Calculated properties

Q: What does HSE06 hybrid DFT give for oxygen vacancy near the Al₂O₃/Al₀.₂₅Ga₀.₇₅N(0001) interface (interface 1 between Al₀.₂₅Ga₀.₇₅N (Ga face, (0001)) and amorphous Al₂O₃, 3.0 Å into the Al₂O₃, 4 Al nearest neighbours) (remark: one site in one model)?
A: The integrated spin density in charge state +2 is 0.00 Bohr magnetons and the d(Al–Al), shortest across the vacancy in the +2 charge state is 2.85 Å.

Task: estimate the r²SCAN-D4//ωB97X-D3(BJ) result for the gas-phase dissociative ionization e⁻ + ScCl3(AsH3) → ScCl2(AsH3) + Cl⁺ + 2 e⁻ (remark: not checked against measurements).
Answer: thermodynamic threshold energy at 0 K 18.35 eV

Q: What does LAK on r²SCAN geometries give for an O atom (bonded to 3 In and 1 Ga at 1.92 to 2.39 Å) in amorphous oxide of In and Ga in the atomic ratio 3:1 (melt-quench model no. 1, without defects) (remark: such values missed their lab check; a learned potential made the glass)?
A: The C_Q(¹⁷O) is 4.06 MHz.

Q: What does LAK on r²SCAN geometries give for an O atom (bonded to 2 Ga and 1 Zn; 2.92 Å from the defect) at interstitial H (charge -1; as a hydroxyl; nearest metals Ga at 2.4 Å, Zn at 2.6 Å, In at 2.6 Å, Ga at 3.0 Å and Ga at 3.1 Å) in low-density amorphous InGaZnO₄ (4.75 g/cm³) (remark: such values missed their lab check; a learned potential made the glass; metals trap two of the electrons, and in HSE06 such forms are almost never as stable as charge +1; includes a lasting rearrangement of the glass)?
A: The C_Q(¹⁷O) is 3.72 MHz.

Q: What does ωB97M-V//ωB97X-D3(BJ) give for the gas-phase dissociative electron attachment e⁻ + SiH(OH)3 → Si(OH)3 + H⁻ (remark: not checked against measurements)?
A: The thermodynamic threshold energy at 0 K is 3.39 eV.

Task: estimate the rev-vdW-DF2 result for N at the coherent Cu(111)/bilayer h-BN interface (area per solute 0.66 nm², supercell with 1:1 surface cells, rotation angle 0°, in-plane strains in BN of 0.7% and 0.7%) (remark: not checked against measurements; an idealized interface, with no sites tried inside the BN).
Answer: energy change on moving the solute from an interstitial site in bulk Cu to the most stable segregation site -0.76 eV

Task: estimate the r²SCAN on HSE06 geometries result for the point defect v(Hf) in hafnium orthosilicate (I4₁/amd) (charge -1, spin 1/2, about C1 symmetry, nucleus: Hf with 8 O at 2.09 to 2.28 Å, 4.23 Å from the atom with the most spin) (remark: this charge is never the stable one).
Answer: integrated spin magnetization in the atom's Voronoi volume 0.000 electrons

Q: What does r²SCAN+rVV10 give for alpha-AlF₃ (011̄2), 6-fold coordinated site (surface area of 1.92 nm² per cell)?
A: The highest occupied energy level of the slab with respect to vacuum is -10.18 eV and the LUMO energy of the slab with respect to the vacuum level is -3.42 eV.